Simulation summary

crystal	space group	theory	result
Ni2CoO4	Pmma	r²SCAN+U	volumetric mass density 5.71 g/cm³
BiNiO3	R3c	r²SCAN+U	volumetric mass density 9.05 g/cm³; E_compound − E_competing phases 74 meV atom⁻¹; N(EF) 0.16 per eV per atom